Calculated properties

Task: estimate the r²SCAN on HSE06 geometries result for a N–Na defect pair (N_O–Na_Mg) in rock salt MgO (charge +3, spin 1/2, about C1 symmetry, nucleus: Na with 5 O at 2.13 to 2.27 Å and 1 N at 2.31 Å, part of the defect, 2.31 Å from the atom with the most spin) (remark: the isotropic part lacks core polarization).
Answer: isotropic ²³Na HFCC -4.48 MHz and anisotropic ²³Na hyperfine constant b (A∥ = a + 2b) 0.59 MHz